Computed values

Formula & Space group & System & Theory & Remark & Electron affinity [eV] & experiment \\
\hline
(11$\bar{2}$0)-oriented GaAlNP surface & R3m & slab thickness = 7.0 Å & DFT (PBE) & - & 4.10 & - \\
GeBiSbTe4 & R3m & freestanding sheet, 2L & optB86b-vdW & doubtful & 5.32 & - \\
(1 0 0)-oriented Ge$_{2}$Si surface & Pmn2$_{1}$ & hydrogen-terminated film, 5.9 Å thick & RPBE & - & 3.04 & - \\
ScN & - & (001)-oriented slab, film thickness ~9 Å & DFT (PBE) & - & 3.43 & - \\
CdTe & - & (110)-oriented slab, film thickness ~12 Å & DFT (PBEsol) & - & 4.13 & - \\
(11$\bar{2}$0)-oriented Al$_{2}$AsSb surface & R3m & slab thickness = 10.6 Å & LAK & - & 4.18 & - \\
GeSb$_{2}$Se$_{4}$ & R3m & ultrathin sheet, layer count 1 & DFT (LDA) & doubtful & 5.68 & - \\
(1 0 0)-oriented MgZnF$_{4}$ surface & P$\bar{4}$2$_{1}$m & slab thickness = 9.5 Å & DFT (PBE) & - & 4.36 & - \\
(0 0 1)-oriented rutile SnO$_{2}$ surface & P4$_{2}$/mnm & slab thickness = 4.8 Å & DFT (r2SCAN) & - & 5.55 & SnO2 (P42/mnm): electron affinity 4.5 eV \\
InS & - & ultrathin sheet & DFT (PBEsol) & - & 4.49 & - \\
CrSiTe3 & R-3 & sheet, 2 layers & DFT (LDA) & - & 4.83 & - \\
GeTe & - & (10$\bar{1}$0)-oriented slab, around 7 angstroms thick, outermost tellurium swapped out for sulfur & DFT (PBE) & - & 4.71 & - \\
GaAlO3 & R3c & (11-20) surface, 4.9 Å film & HSE06@PBE & - & 4.43 & - \\
cadmoselite (CdSe) & - & (11$\bar{2}$0) facet, slab thickness = 6.4 Å & PBE+D3(BJ) & - & 3.98 & CdSe (P63mc): electron affinity 4.95 eV (approximate value) \\
BiSbS$_{3}$ & Cm & ultrathin sheet, 2 monolayers & HSE06@PBE & doubtful & 4.70 & - \\
Sb2Te3 & R-3m & sheet, 1 layer & hybrid DFT (HSE06) & - & 4.06 & - \\
trigonal Te & P3121 & (0001) surface, 11.9 Å film & DFT (PBEsol) & - & 5.03 & Te (P3121): electron affinity 4.44 eV (298 K) \\
NaN3 & C2/m & (100) surface, 17.7 Å film & DFT (PBEsol) & - & 1.51 & - \\
HfZrSe$_{4}$ & C2/m & ultrathin sheet, layer count 1 & r²SCAN+rVV10 & - & 5.10 & - \\
W$_{3}$S$_{4}$Se$_{2}$ & Cm & ultrathin sheet, 2 monolayers & DFT (PBE) & doubtful & 4.51 & - \\
1T-HfSe$_{2}$ & - & ultrathin sheet, layer count 1 & rSCAN & - & 5.02 & - \\
(1 0 0)-oriented alpha-cristobalite-like CO$_{2}$ surface & P4$_{1}$2$_{1}$2 & slab thickness = 4.0 Å & DFT (LDA) & - & 3.63 & - \\
(0 0 1)-oriented KNa$_{2}$AuO$_{2}$ surface & Pnnm & slab thickness = 4.0 Å & HSE06@PBE & - & 0.73 & - \\
(11$\bar{2}$0)-oriented wurtzite HgS surface & P6$_{3}$mc & slab thickness = 8.3 Å & DFT (PBE) & - & 4.69 & - \\